## FeIn₃₁O₃₂ (I4mm, #107)
HSEsol results
computed Eg: 1.62 eV

## Ba2Ta6O15(TeO3)2 (C2/m)
r²SCAN results
crystallographic density Dx: 7.12 g/cm^3
energy relative to competing phases: -8 meV/atom
atomization energy per atom: 6.57 eV atom⁻¹

## Cu3TaTe2S2 (Cmm2)
HSE06+D3 results
V/N: 22.2 A^3/atom

## Tb2(CN2)3 (R-3c)
HSE06 results
remark: 4f levels left out
computed Eg: 5.15 eV